{"formula": "gaseous GaC7H16N in the saturated vapor over solid Ga2(C5H10N)2(Me)4 (C5H10N has SMILES [NH-]C1CCCC1)", "case": "molecular crystal, space group P21, hypothetical packing copied from the Al analogue", "xc": "PBE0-D4//rev-vdW-DF2", "remark": "the same calculation in rev-vdW-DF2 missed its lab check on differences between like compounds; melting and decomposition are ignored; this method overstates metal-organics' vapor pressures, on average over tenfold", "vapor mole fraction y_i at P_sat = 1 Torr": 5.6e-07}